Relaxed structures from a DFT study of interstitial O near the interface of amorphous SiO2 on amorphous InGaZnO4

They can include metastable forms and reference structures, such as a clean host or a free molecule. Learned potentials proposed many of the starting structures, and made any amorphous part.

A periodic cell (Ga20In20O151Si35Zn20), relaxed in r2SCAN:
246
Lattice="11 0 0 0 11 0 0 0 26.3236" pbc="T T T"
O 4.773 10.308 0.036
Si 9.325 10.084 0.109
O 7.632 9.975 0.17
O 9.77 0.557 0.439
O 6.731 1.899 0.411
O 1.551 7.488 0.519
Zn 8.851 2.157 0.62
O 4.649 3.759 0.575
Zn 0.455 5.788 0.593
Ga 6.292 0.163 0.733
O 2.175 2.516 0.727
O 2.13 10.447 0.813
In 5.41 5.808 0.936
O 9.549 6.036 0.988
O 6.643 7.483 1.157
O 10.004 9.042 1.181
In 8.635 7.575 1.908
Ga 0.929 8.713 1.916
Zn 3.008 3.885 1.986
In 1.921 1.01 2.201
O 9.05 3.243 2.193
O 1.072 4.738 2.195
O 6.072 10.772 2.491
O 4.318 5.405 2.687
Zn 4.644 9.366 2.724
O 2.735 8.452 2.835
Ga 10.7 3.615 2.865
O 10.973 7.473 3.093
O 0.754 10.241 3.139
O 6.011 2.836 3.163
O 0.454 2.01 3.31
O 3.535 10.926 3.333
O 3.147 2.535 3.445
Zn 7.873 2.494 3.495
O 8.173 8.539 3.684
Ga 5.572 4.504 3.791
Zn 3.68 6.989 3.762
O 7.032 5.622 3.918
Zn 0.816 5.905 3.918
Zn 7.43 10.284 3.86
In 5.058 1.198 4.019
O 8.574 0.823 4.229
Ga 2.267 9.841 4.155
O 5.156 8.209 4.279
O 10.381 4.525 4.503
In 10.659 0.606 4.651
In 9.974 8.172 4.801
O 2.438 6.123 4.942
Zn 6.853 7.393 4.894
Ga 2.577 2.204 5.18
O 6.193 10.875 5.281
O 1.764 0.553 5.394
In 8.416 4.928 5.39
O 4.788 4.565 5.456
O 7.315 3.133 5.567
O 2.654 9.004 5.708
O 10.54 9.851 5.775
O 4.274 1.874 5.92
O 8.613 6.944 5.856
Zn 5.07 9.304 5.986
O 0.217 6.999 6.104
O 10.136 1.853 6.305
O 1.891 3.555 6.279
Zn 10.896 3.648 6.323
Ga 3.183 4.972 6.294
In 7.949 1.213 6.355
Ga 1.92 7.518 6.523
Ga 5.659 3.493 6.744
O 6.239 7.927 6.967
O 9.487 4.756 7.28
In 2.016 10.48 7.256
O 3.068 6.392 7.441
Ga 10.03 6.609 7.508
O 8.144 10.508 7.546
O 6.163 1.807 7.593
O 6.631 4.896 7.644
O 4.262 10.129 7.57
Ga 4.53 0.952 7.673
Zn 10.029 9.835 7.657
O 4.036 3.899 7.914
Ga 7.532 8.806 7.936
O 2.767 1.257 8.208
O 1.606 8.608 8.183
Zn 10.402 1.657 8.337
O 9.242 8.11 8.275
O 8.527 2.19 8.442
Zn 5.666 6.569 8.364
Ga 2.43 3.032 8.463
O 0.337 10.981 8.467
Ga 7.985 3.994 8.595
O 0.592 3.239 8.758
O 0.404 6.141 8.77
Ga 6.878 1.399 9.372
In 2.327 6.95 9.4
O 4.391 7.603 9.51
Ga 10.796 4.668 9.649
O 5.067 0.686 9.671
O 6.859 9.019 9.657
In 4.777 9.589 9.738
O 6.663 3.238 9.89
Zn 4.886 4.079 9.897
O 8.964 4.907 9.886
Zn 0.931 9.632 9.971
O 3.152 3.035 10.262
O 6.262 6 10.446
O 3.473 5.559 10.608
O 2.864 10.117 10.741
O 7.673 0.613 10.854
O 10.313 10.289 10.856
In 3.158 1.122 10.979
In 8.373 9.546 10.98
O 1.417 8.002 11.079
Ga 7.951 5.839 11.188
O 0.504 4.952 11.341
O 9.757 2.488 11.387
Ga 4.803 6.704 11.366
Zn 2.349 4.261 11.537
O 9.031 7.32 11.515
Ga 10.571 0.877 11.791
In 7.721 2.577 11.779
O 1.269 1.565 11.945
O 4.752 8.501 12.047
O 5.686 2.579 12.286
In 0.179 6.893 12.32
O 7.755 4.557 12.518
Zn 10.419 3.878 12.597
In 2.678 8.933 12.709
O 7.565 9.402 12.99
O 3.601 1.19 13.066
O 4.519 5.667 13.081
O 9.91 0.048 13.385
O 6.885 6.794 13.446
O 2.176 6.868 13.403
Si 5.113 1.636 13.504
O 2.381 4.173 13.473
Zn 8.603 7.771 13.472
Ga 5.708 9.302 13.477
O 5.933 0.212 13.576
O 10.166 5.577 13.652
O 10.428 8.385 13.669
Zn 7.912 0.193 13.789
O 1.363 10.168 13.754
In 6.07 4.332 13.858
Si 3.082 5.603 13.908
In 1.855 2.058 13.963
O 8.2 2.096 14.017
O 10.82 2.731 14.115
Si 10.826 9.89 14.124
O 4.065 9.288 14.484
O 6.311 7.634 14.552
O 5.176 2.633 14.743
Si 9.444 2.57 14.966
Si 9.731 5.489 15.207
O 9.067 4.053 15.53
O 3.394 5.648 15.496
O 8.62 6.685 15.5
O 6.384 5.184 15.678
O 10.346 10.034 15.685
Si 6.99 6.624 15.756
O 2.111 2.043 15.944
O 0.018 5.709 16.138
Si 4.041 9.731 16.06
O 9.726 1.567 16.203
O 5.381 10.62 16.244
O 2.728 10.543 16.5
O 7.888 10.79 16.456
Si 9.5 0.026 16.637
Si 3.557 5.118 17.021
Si 2.458 1.036 17.121
O 4.369 3.751 17.088
O 6.621 7.403 17.108
O 4.21 8.487 17.066
Si 6.5 0.205 17.233
O 6.306 1.801 17.395
O 2.059 4.935 17.635
Si 0.556 5.525 17.639
Si 4.954 2.538 17.944
Si 5.2 7.523 17.898
O 3.781 1.423 17.998
O 4.391 6.138 17.978
O 1.25 0.978 18.195
O 9.919 10.78 18.168
O 0.567 7.015 18.283
O 10.553 4.576 18.496
O 6.436 10.536 18.709
Si 10.912 0.733 19.034
O 10.059 2.087 19.289
O 5.667 8.104 19.343
O 5.353 3.09 19.424
O 2.597 8.142 19.606
Si 1.157 7.402 19.722
Si 10.322 3.598 19.764
Si 5.838 9.633 19.904
O 0.283 0.046 20.44
O 3.113 3.997 20.43
O 4.322 10.007 20.357
O 0.157 8.409 20.498
O 1.364 6.048 20.569
O 0.641 3.543 20.683
Si 4.696 3.854 20.668
O 9.098 4.129 20.709
O 5.239 5.375 20.856
Si 3.321 8.852 20.88
Si 1.776 4.586 21.091
O 6.718 9.792 21.243
Si 0.595 9.742 21.326
O 2.161 9.593 21.727
O 4.045 7.681 21.755
O 4.96 3.025 22.031
Si 5.008 6.419 22.07
Si 8.818 3.967 22.295
O 6.483 6.958 22.41
O 7.538 3.026 22.546
O 1.928 4.722 22.688
O 10.799 9.847 22.704
Si 6.732 10.365 22.781
O 6.053 0.832 22.874
O 8.896 8.041 22.856
Si 6.1 2.431 23.004
O 10.157 3.423 23.015
O 8.533 5.408 23.049
O 8.309 10.605 23.117
Si 7.844 6.886 23.234
O 4.377 5.576 23.332
Si 9.422 9.482 23.418
O 6.067 9.352 23.826
Si 2.926 5.068 23.896
O 5.772 2.887 24.527
Si 10.575 3.436 24.587
O 2.362 6.355 24.722
O 0.749 2.353 24.823
O 2.977 3.705 24.788
O 7.562 6.931 24.84
O 9.71 9.428 24.998
O 3.004 0.931 25.12
O 2.84 9.09 25.078
O 10.911 4.929 25.176
O 9.143 3.166 25.341
Si 2.259 2.376 25.433
In 8.707 5.268 25.63
In 6.175 8.466 25.645
Si 2.753 7.58 25.711
Si 3.168 10.483 25.892
Si 5.952 3.216 26.1
O 4.306 7.282 26.193
O 6.883 4.555 26.32

A periodic cell (Ga20In20O151Si35Zn20), relaxed in r2SCAN:
246
Lattice="11 0 0 0 11 0 0 0 26.3236" pbc="T T T"
O 6.898 4.543 0.055
Si 9.331 10.084 0.09
O 4.757 10.292 0.063
O 7.638 9.972 0.16
O 9.776 0.556 0.429
O 6.725 1.89 0.421
O 1.554 7.479 0.523
Zn 8.844 2.146 0.617
O 4.645 3.762 0.579
Zn 0.459 5.788 0.584
Ga 6.289 0.15 0.729
O 2.168 2.507 0.73
O 2.104 10.431 0.812
In 5.417 5.809 0.95
O 9.557 6.032 1.001
O 6.659 7.481 1.156
O 10.012 9.043 1.163
In 8.649 7.583 1.909
Ga 0.923 8.733 1.899
Zn 3.003 3.887 1.975
In 1.893 1.01 2.198
O 9.046 3.236 2.189
O 1.065 4.739 2.196
O 6.057 10.784 2.491
O 4.299 5.416 2.685
Zn 4.613 9.387 2.699
O 2.705 8.468 2.836
Ga 10.688 3.625 2.868
O 10.954 7.492 3.089
O 0.732 10.262 3.134
O 5.999 2.852 3.166
O 0.452 2.03 3.334
O 3.507 10.939 3.328
O 3.139 2.548 3.442
Zn 7.857 2.501 3.483
Zn 3.658 7.003 3.748
O 8.165 8.563 3.675
Ga 5.553 4.519 3.789
O 7.013 5.64 3.902
Zn 0.801 5.92 3.893
Zn 7.4 10.299 3.872
In 5.03 1.216 4.008
O 8.551 0.838 4.237
Ga 2.239 9.854 4.157
O 5.13 8.229 4.251
O 10.358 4.547 4.5
In 10.637 0.618 4.657
In 9.955 8.182 4.8
O 2.41 6.149 4.935
Zn 6.825 7.417 4.864
Ga 2.55 2.223 5.168
O 6.152 10.897 5.281
O 1.749 0.57 5.395
O 4.764 4.6 5.45
In 8.395 4.962 5.378
O 7.288 3.169 5.575
O 2.647 9.015 5.709
O 10.59 9.845 5.762
O 4.249 1.904 5.913
O 8.576 6.978 5.854
Zn 5.016 9.323 5.964
O 0.183 7.003 6.12
O 10.11 1.878 6.303
O 1.864 3.571 6.28
Zn 10.866 3.673 6.322
Ga 3.154 4.996 6.282
In 7.921 1.253 6.358
Ga 1.885 7.537 6.518
Ga 5.634 3.531 6.739
O 6.197 7.947 6.924
O 9.449 4.786 7.282
In 1.991 10.499 7.255
O 3 6.395 7.448
O 8.174 10.502 7.448
Ga 10.011 6.627 7.534
O 6.13 1.844 7.603
O 6.603 4.94 7.638
Zn 10.039 9.828 7.632
O 4.231 10.161 7.564
Ga 4.498 0.983 7.651
O 4.01 3.926 7.898
Ga 7.507 8.832 7.854
O 2.739 1.286 8.207
O 1.559 8.626 8.181
Zn 10.362 1.674 8.33
O 9.204 8.129 8.285
O 8.487 2.228 8.441
Ga 2.389 3.063 8.432
Zn 5.655 6.611 8.352
O 0.31 0.006 8.452
Ga 7.971 4.043 8.573
O 0.551 3.262 8.749
O 0.359 6.157 8.813
Ga 6.804 1.498 9.4
In 2.284 6.975 9.407
O 4.351 7.628 9.467
O 6.818 9.112 9.559
O 5.026 0.726 9.677
Ga 10.776 4.667 9.691
In 4.728 9.618 9.726
O 6.625 3.334 9.893
Zn 4.831 4.121 9.867
O 8.94 4.905 9.911
Zn 0.907 9.657 9.979
O 3.113 3.078 10.231
O 6.275 6.135 10.442
O 3.468 5.586 10.615
O 2.803 10.145 10.699
O 7.656 0.737 10.849
In 8.338 9.688 10.823
O 10.289 10.363 10.827
In 3.116 1.15 10.913
O 1.389 8.012 11.106
Ga 7.937 5.87 11.186
Ga 4.767 6.764 11.329
O 9.755 2.56 11.414
O 0.515 4.956 11.37
Zn 2.366 4.271 11.56
O 9.04 7.289 11.578
Ga 10.558 0.93 11.803
In 7.724 2.715 11.789
O 1.261 1.603 11.917
O 4.692 8.566 11.976
O 5.697 2.644 12.286
In 0.197 6.863 12.382
O 7.662 4.693 12.583
Zn 10.492 3.879 12.664
In 2.64 8.972 12.72
O 7.495 9.449 12.737
O 3.616 1.213 12.989
O 4.594 5.758 13.104
O 9.877 0.045 13.371
O 2.205 6.876 13.434
Zn 8.612 7.967 13.356
Ga 5.653 9.382 13.415
O 5.932 0.254 13.539
Si 5.11 1.669 13.465
O 2.464 4.186 13.479
Zn 7.893 0.213 13.617
O 10.471 8.409 13.636
O 10.195 5.549 13.745
O 1.343 10.271 13.738
In 6.033 4.338 13.937
Si 3.141 5.628 13.93
In 1.893 2.001 13.956
O 8.214 2.101 13.978
O 10.858 2.628 14.096
Si 10.824 9.914 14.118
O 3.955 9.389 14.446
O 5.147 2.632 14.735
O 6.02 8.056 14.655
O 7.437 7.766 14.84
Si 9.477 2.474 14.951
Si 9.95 5.328 15.338
O 3.476 5.612 15.517
O 9.179 3.932 15.573
O 6.601 5.311 15.595
O 10.339 9.966 15.672
O 2.194 1.976 15.922
Si 7.415 6.578 16.025
Si 4.081 9.716 16.048
O 0.376 5.351 16.081
O 9.029 6.438 16.076
O 9.728 1.46 16.174
O 5.367 10.69 16.208
O 7.891 10.695 16.521
O 2.769 10.476 16.61
Si 9.495 10.936 16.648
Si 3.69 5.085 17.042
O 4.381 8.465 17.021
Si 2.511 1.004 17.139
O 4.579 3.762 17.061
Si 6.5 0.171 17.236
O 6.807 7.284 17.325
O 6.379 1.773 17.42
Si 0.738 5.353 17.647
O 2.251 4.805 17.747
Si 5.313 7.499 17.917
O 3.82 1.456 18.005
Si 5.034 2.522 17.957
O 4.477 6.132 17.991
O 1.279 1.006 18.189
O 0.664 6.881 18.206
O 9.981 10.712 18.161
O 10.678 4.457 18.493
O 6.369 10.514 18.713
Si 10.955 0.685 19.023
O 10.074 2.013 19.319
O 5.655 8.093 19.396
O 5.393 3.058 19.452
O 2.614 8.071 19.582
Si 1.175 7.324 19.665
Si 10.373 3.522 19.778
Si 5.802 9.627 19.929
O 0.154 8.342 20.406
O 4.282 9.976 20.391
O 0.349 10.979 20.41
O 3.141 3.968 20.463
O 1.35 5.986 20.55
O 0.676 3.464 20.722
Si 4.722 3.818 20.69
O 9.141 4.091 20.694
O 5.281 5.332 20.878
Si 3.311 8.778 20.873
Si 1.79 4.542 21.104
Si 0.588 9.652 21.278
O 6.691 9.818 21.259
O 2.132 9.467 21.733
O 4.035 7.617 21.756
O 4.97 2.99 22.055
Si 5.018 6.38 22.079
Si 8.832 3.943 22.276
O 6.477 6.952 22.427
O 7.554 2.997 22.527
O 10.773 9.787 22.643
O 1.931 4.718 22.699
Si 6.724 10.357 22.803
O 6.057 0.824 22.949
O 8.886 8.013 22.862
Si 6.121 2.424 23.026
O 10.164 3.407 23.017
O 8.53 5.383 23.02
O 8.305 10.584 23.123
Si 7.844 6.853 23.233
O 4.391 5.541 23.348
Si 9.417 9.457 23.403
O 6.058 9.334 23.84
Si 2.936 5.045 23.904
O 5.809 2.922 24.54
Si 10.571 3.425 24.588
O 2.377 6.327 24.741
O 0.742 2.339 24.832
O 2.98 3.678 24.79
O 7.567 6.892 24.842
O 9.727 9.428 24.982
O 2.997 0.912 25.13
O 2.839 9.073 25.082
O 10.906 4.917 25.181
O 9.136 3.157 25.339
Si 2.253 2.358 25.435
In 6.186 8.444 25.645
In 8.709 5.253 25.652
Si 2.759 7.564 25.718
Si 3.157 10.465 25.9
Si 5.958 3.218 26.12
O 4.312 7.278 26.206

A periodic cell (Ga20In20O151Si35Zn20), relaxed in r2SCAN:
246
Lattice="11 0 0 0 11 0 0 0 26.3236" pbc="T T T"
O 6.881 4.56 0.003
Si 9.324 10.085 0.106
O 4.759 10.304 0.056
O 7.63 9.979 0.164
O 9.771 0.558 0.434
O 6.727 1.903 0.405
O 1.548 7.488 0.514
Zn 8.843 2.152 0.611
O 4.647 3.765 0.586
Zn 0.457 5.79 0.583
Ga 6.29 0.166 0.723
O 2.174 2.506 0.726
O 2.112 10.437 0.805
In 5.411 5.816 0.939
O 9.549 6.031 0.985
O 6.644 7.491 1.158
O 10.003 9.046 1.182
In 8.64 7.573 1.901
Ga 0.929 8.717 1.904
Zn 3.01 3.883 1.975
In 1.92 1.004 2.194
O 9.056 3.229 2.188
O 1.083 4.736 2.182
O 6.075 10.785 2.483
O 4.31 5.41 2.683
Zn 4.641 9.372 2.683
Ga 10.711 3.607 2.842
O 2.729 8.452 2.823
O 10.977 7.47 3.079
O 0.755 10.241 3.138
O 6.021 2.837 3.151
O 0.469 2.011 3.317
O 3.535 10.927 3.314
O 3.163 2.534 3.441
Zn 7.878 2.475 3.485
O 8.182 8.544 3.676
Ga 5.567 4.502 3.772
Zn 3.684 6.997 3.752
Zn 7.426 10.284 3.845
O 7.026 5.625 3.887
Zn 0.823 5.906 3.909
In 5.052 1.206 4.003
Ga 2.274 9.839 4.144
O 8.584 0.81 4.224
O 5.16 8.223 4.236
O 10.386 4.525 4.466
In 10.67 0.592 4.645
In 9.987 8.17 4.79
O 2.444 6.132 4.947
Zn 6.857 7.402 4.856
Ga 2.578 2.203 5.171
In 8.421 4.92 5.33
O 6.19 10.892 5.264
O 1.782 0.548 5.393
O 4.786 4.562 5.437
O 7.315 3.121 5.562
O 2.689 9.005 5.693
O 8.624 6.933 5.828
O 10.58 9.834 5.771
O 4.278 1.884 5.927
Zn 5.06 9.334 5.946
O 0.247 6.995 6.085
O 1.875 3.562 6.24
In 7.952 1.192 6.348
O 10.147 1.828 6.3
Zn 10.893 3.625 6.274
Ga 3.178 4.952 6.279
Ga 1.96 7.511 6.506
Ga 5.643 3.464 6.715
O 6.223 7.93 6.883
O 9.487 4.727 7.201
In 2.026 10.469 7.252
O 3.231 6.431 7.401
Ga 10.045 6.569 7.468
O 8.148 10.45 7.495
O 6.158 1.796 7.597
Zn 10.031 9.799 7.645
O 4.267 10.121 7.571
Ga 4.527 0.938 7.69
O 6.558 4.877 7.65
O 4.004 3.913 7.902
Ga 7.529 8.744 7.907
Zn 5.331 6.577 8.048
O 2.768 1.254 8.236
O 1.629 8.578 8.154
Zn 10.412 1.641 8.33
O 9.249 8.059 8.256
O 8.525 2.183 8.408
Ga 2.447 3.032 8.51
Ga 7.968 3.987 8.54
O 0.342 10.95 8.453
O 0.479 6.08 8.68
O 0.606 3.207 8.784
Ga 6.881 1.406 9.359
In 2.318 6.97 9.412
O 4.405 7.585 9.505
Ga 10.816 4.665 9.627
O 6.881 8.984 9.627
O 5.07 0.675 9.681
O 8.98 5.019 9.706
In 4.814 9.568 9.767
O 6.697 3.223 9.926
Zn 4.944 4.148 9.912
Zn 0.938 9.649 9.991
O 3.207 3.056 10.288
O 3.419 5.589 10.637
O 6.202 5.858 10.585
O 2.875 10.097 10.741
O 7.653 0.601 10.826
O 10.32 10.321 10.841
In 3.156 1.113 10.95
In 8.392 9.554 10.95
Ga 7.97 5.939 10.986
O 1.376 8.004 11.077
O 9.744 2.483 11.344
O 0.467 4.981 11.328
Ga 4.769 6.687 11.391
Zn 2.31 4.264 11.536
O 8.953 7.363 11.56
Ga 10.577 0.899 11.794
In 7.713 2.503 11.812
O 1.283 1.577 11.927
O 4.769 8.473 12.058
O 8.253 4.561 12.259
In 0.142 6.93 12.369
O 5.761 2.665 12.489
Zn 10.35 3.926 12.586
In 2.694 8.938 12.722
O 7.56 9.43 12.871
O 3.615 1.198 13.024
O 4.513 5.73 13.162
O 7.48 5.309 13.267
O 9.898 0.072 13.38
O 2.143 6.903 13.422
O 2.392 4.199 13.471
Zn 8.419 7.739 13.534
O 5.929 0.171 13.607
Si 5.106 1.578 13.567
Ga 5.755 9.194 13.552
O 10.25 5.596 13.719
O 10.301 8.397 13.652
O 1.319 10.122 13.728
Zn 7.907 0.166 13.774
In 1.856 2.09 13.944
Si 3.046 5.646 13.932
O 8.185 2.099 14.012
O 10.803 2.725 14.064
In 5.837 4.256 14.148
Si 10.777 9.874 14.108
O 6.611 7.785 14.509
O 4.064 9.255 14.5
O 5.034 2.489 14.879
Si 9.45 2.567 14.951
Si 9.729 5.491 15.242
O 9.072 4.039 15.53
O 3.338 5.649 15.527
O 8.629 6.668 15.551
Si 6.979 6.785 15.749
O 10.316 10.026 15.675
O 6.257 5.382 15.759
O 2.07 2.062 15.927
Si 4.032 9.733 16.069
O 9.732 1.559 16.181
O 0.021 5.686 16.181
O 5.364 10.63 16.259
O 2.716 10.566 16.466
O 7.873 10.806 16.471
Si 9.487 0.024 16.633
Si 2.44 1.052 17.097
O 4.378 3.788 17.102
Si 3.552 5.154 17.06
O 4.181 8.512 17.104
Si 6.484 0.213 17.246
O 6.635 7.511 17.152
O 6.295 1.813 17.407
O 2.066 4.953 17.698
Si 0.554 5.526 17.678
Si 4.94 2.551 17.946
Si 5.206 7.561 17.918
O 3.758 1.449 17.978
O 4.395 6.173 18.002
O 1.239 0.988 18.179
O 9.917 10.78 18.162
O 0.552 7.02 18.316
O 10.553 4.573 18.528
O 6.409 10.556 18.728
Si 10.91 0.732 19.027
O 10.053 2.08 19.299
O 5.333 3.088 19.433
O 5.639 8.124 19.385
O 2.582 8.146 19.64
Si 10.314 3.588 19.783
Si 1.143 7.404 19.754
Si 5.818 9.655 19.927
O 0.295 0.042 20.428
O 3.099 4 20.438
O 4.304 10.027 20.395
O 0.143 8.408 20.532
O 1.345 6.048 20.6
O 0.629 3.533 20.709
Si 4.681 3.859 20.675
O 9.083 4.119 20.719
O 5.226 5.379 20.864
Si 3.31 8.861 20.909
Si 1.763 4.582 21.106
Si 0.587 9.752 21.337
O 6.709 9.815 21.26
O 4.035 7.688 21.784
O 2.147 9.597 21.759
O 4.946 3.03 22.038
Si 5.001 6.424 22.078
Si 8.807 3.966 22.303
O 6.478 6.96 22.415
O 7.524 3.034 22.561
O 1.925 4.709 22.703
O 10.775 9.884 22.705
Si 6.714 10.375 22.799
O 6.035 0.842 22.898
O 8.887 8.051 22.855
Si 6.084 2.441 23.014
O 10.147 3.419 23.019
O 8.533 5.412 23.055
Si 7.842 6.891 23.233
O 8.287 10.612 23.151
O 4.377 5.574 23.343
Si 9.41 9.492 23.423
O 6.038 9.359 23.836
Si 2.928 5.061 23.903
O 5.755 2.903 24.534
Si 10.572 3.435 24.587
O 2.362 6.345 24.73
O 0.746 2.351 24.823
O 2.979 3.699 24.797
O 7.563 6.936 24.841
O 9.711 9.42 25.001
O 2.999 0.924 25.119
O 2.839 9.085 25.073
O 10.91 4.928 25.173
O 9.139 3.168 25.342
Si 2.256 2.369 25.431
In 8.705 5.269 25.625
In 6.175 8.464 25.644
Si 2.753 7.577 25.71
Si 3.159 10.476 25.89
Si 5.947 3.224 26.105
O 4.305 7.284 26.197

A periodic cell (Ga20In20O151Si35Zn20, charge +1, net moment 1 μB), relaxed in r2SCAN:
246
Lattice="11 0 0 0 11 0 0 0 26.3236" pbc="T T T"
O 6.9 4.554 0.043
Si 9.336 10.097 0.104
O 4.761 10.3 0.064
O 7.642 9.985 0.175
O 6.732 1.902 0.428
O 9.787 0.565 0.454
O 1.559 7.488 0.523
Zn 8.852 2.158 0.602
O 4.65 3.769 0.579
Zn 0.463 5.796 0.579
Ga 6.29 0.163 0.731
O 2.166 2.518 0.728
O 2.108 10.436 0.816
In 5.418 5.819 0.939
O 9.56 6.037 1.003
O 6.655 7.492 1.159
O 10.015 9.049 1.172
In 8.646 7.588 1.902
Ga 0.922 8.742 1.892
Zn 3.011 3.893 1.966
In 1.892 1.019 2.191
O 9.063 3.239 2.185
O 1.072 4.748 2.197
O 6.051 10.796 2.495
O 4.307 5.427 2.684
Zn 4.608 9.397 2.689
O 2.712 8.475 2.834
Ga 10.699 3.631 2.869
O 10.964 7.501 3.094
O 0.729 10.27 3.139
O 6.008 2.862 3.175
O 3.503 10.949 3.337
O 0.477 2.048 3.361
O 3.153 2.56 3.44
Zn 7.863 2.5 3.459
Zn 3.664 7.01 3.744
O 8.164 8.561 3.68
Ga 5.555 4.529 3.788
O 7.016 5.648 3.914
Zn 0.81 5.928 3.881
Zn 7.403 10.302 3.857
In 5.029 1.226 4.005
O 8.551 0.844 4.231
Ga 2.24 9.855 4.152
O 5.133 8.244 4.258
O 10.365 4.55 4.508
In 10.633 0.623 4.652
In 9.959 8.186 4.796
O 2.412 6.157 4.939
Zn 6.831 7.424 4.861
Ga 2.534 2.225 5.151
O 6.171 10.916 5.285
O 1.735 0.576 5.407
In 8.401 4.959 5.374
O 4.766 4.603 5.454
O 7.287 3.175 5.596
O 2.625 9.024 5.712
O 10.541 9.861 5.775
O 4.232 1.902 5.914
O 8.585 6.975 5.87
Zn 5.032 9.338 5.953
O 0.182 7.016 6.125
In 7.903 1.241 6.347
O 10.094 1.873 6.312
O 1.863 3.567 6.292
Zn 10.856 3.667 6.32
Ga 3.152 4.993 6.274
Ga 1.89 7.532 6.51
Ga 5.64 3.531 6.735
O 6.196 7.961 6.94
O 9.439 4.785 7.303
In 1.967 10.5 7.251
O 3.007 6.39 7.448
Ga 9.986 6.641 7.517
O 4.226 10.167 7.548
O 8.127 10.531 7.528
Ga 4.485 0.992 7.636
O 6.12 1.847 7.607
Zn 9.998 9.849 7.637
O 6.587 4.935 7.668
O 4.007 3.918 7.904
Ga 7.495 8.834 7.895
O 2.728 1.273 8.238
O 1.573 8.627 8.192
Zn 10.348 1.672 8.331
Zn 5.632 6.598 8.316
O 9.194 8.137 8.303
Ga 2.377 3.062 8.411
O 8.478 2.224 8.463
O 0.291 10.998 8.476
Ga 7.966 4.038 8.584
O 0.543 3.257 8.748
O 0.342 6.173 8.81
Ga 6.812 1.475 9.389
In 2.276 6.961 9.396
O 4.351 7.617 9.466
O 6.799 9.081 9.611
O 5.02 0.717 9.677
Ga 10.77 4.675 9.665
In 4.707 9.619 9.668
Zn 4.827 4.096 9.844
O 6.621 3.311 9.914
O 8.937 4.881 9.944
Zn 0.873 9.63 9.952
O 3.097 3.077 10.229
O 6.282 6.118 10.453
O 3.465 5.587 10.631
O 2.789 10.121 10.691
O 7.622 0.71 10.876
In 3.078 1.134 10.861
In 8.305 9.678 10.872
O 10.269 10.309 10.873
O 1.368 7.997 11.101
Ga 7.93 5.847 11.208
Ga 4.772 6.767 11.285
O 9.738 2.506 11.434
O 0.514 4.944 11.354
Zn 2.363 4.268 11.554
O 9.01 7.287 11.621
Ga 10.547 0.885 11.827
In 7.715 2.696 11.788
O 1.246 1.569 11.93
O 4.68 8.56 11.965
O 5.686 2.662 12.314
In 0.193 6.848 12.371
Zn 10.511 3.837 12.627
O 7.651 4.679 12.617
In 2.619 8.963 12.673
O 7.474 9.418 12.865
O 3.604 1.169 12.951
O 4.622 5.787 13.144
Ga 5.612 9.44 13.329
O 9.874 0.005 13.415
O 2.212 6.881 13.431
Zn 8.634 7.964 13.4
O 5.944 0.272 13.519
Si 5.073 1.657 13.453
O 2.493 4.189 13.477
Zn 7.902 0.223 13.737
O 10.22 5.516 13.714
O 10.467 8.366 13.704
O 1.353 10.217 13.759
In 5.997 4.271 13.92
Si 3.144 5.637 13.94
In 1.909 1.998 13.951
O 8.223 2.113 14.026
O 10.874 2.631 14.098
Si 10.835 9.883 14.16
O 4.028 9.384 14.436
O 5.901 7.774 14.477
O 5.064 2.592 14.741
O 7.18 7.448 14.676
Si 9.507 2.484 14.973
Si 9.979 5.336 15.303
O 3.474 5.626 15.53
O 9.232 3.944 15.607
O 6.593 5.094 15.678
O 10.373 9.955 15.72
O 2.17 1.953 15.924
O 8.974 6.463 15.935
Si 4.107 9.725 16.045
O 0.368 5.457 16.087
Si 7.376 6.379 16.067
O 9.779 1.468 16.189
O 5.421 10.659 16.193
O 7.919 10.726 16.477
O 2.793 10.466 16.592
Si 9.528 10.951 16.67
O 4.423 8.439 16.964
Si 2.508 0.989 17.142
O 4.527 3.749 17.073
Si 3.662 5.085 17.055
Si 6.532 0.188 17.229
O 6.791 7.242 17.259
O 6.371 1.785 17.403
Si 0.717 5.414 17.66
O 2.219 4.837 17.752
Si 5.31 7.488 17.918
O 3.826 1.429 17.998
Si 5.021 2.518 17.963
O 4.476 6.125 17.997
O 1.285 0.955 18.196
O 0.66 6.938 18.219
O 9.958 10.732 18.197
O 10.643 4.517 18.482
O 6.428 10.518 18.696
Si 10.952 0.704 19.047
O 10.093 2.055 19.289
O 5.391 3.061 19.448
O 5.709 8.104 19.36
O 2.637 8.105 19.57
Si 1.194 7.367 19.676
Si 10.37 3.563 19.768
Si 5.849 9.637 19.918
O 0.182 8.387 20.422
O 4.325 9.986 20.352
O 0.327 0.025 20.45
O 3.151 3.993 20.452
O 1.374 6.021 20.544
O 0.683 3.506 20.693
Si 4.73 3.832 20.692
O 9.139 4.114 20.689
O 5.296 5.344 20.871
Si 3.34 8.811 20.861
Si 1.802 4.572 21.096
O 6.727 9.818 21.249
Si 0.614 9.693 21.303
O 4.063 7.643 21.733
O 2.173 9.526 21.714
O 4.973 3.002 22.053
Si 5.033 6.396 22.074
Si 8.838 3.964 22.277
O 6.492 6.965 22.423
O 7.556 3.025 22.525
O 1.936 4.732 22.691
O 10.82 9.788 22.682
Si 6.759 10.372 22.794
O 6.082 0.835 22.919
O 8.903 8.033 22.864
Si 6.129 2.434 23.021
O 10.173 3.422 23.006
O 8.546 5.404 23.023
O 8.341 10.605 23.104
Si 7.858 6.874 23.235
O 4.392 5.56 23.336
Si 9.441 9.472 23.412
O 6.095 9.354 23.836
Si 2.94 5.059 23.9
O 5.811 2.915 24.539
Si 10.578 3.435 24.579
O 2.38 6.34 24.736
O 0.747 2.349 24.824
O 2.985 3.691 24.785
O 7.576 6.91 24.843
O 9.726 9.445 24.994
O 3.001 0.923 25.133
O 2.841 9.085 25.08
O 10.911 4.926 25.178
O 9.139 3.166 25.326
Si 2.256 2.37 25.43
In 8.715 5.263 25.646
In 6.194 8.459 25.643
Si 2.763 7.575 25.715
Si 3.16 10.475 25.899
Si 5.963 3.225 26.117
O 4.317 7.29 26.2
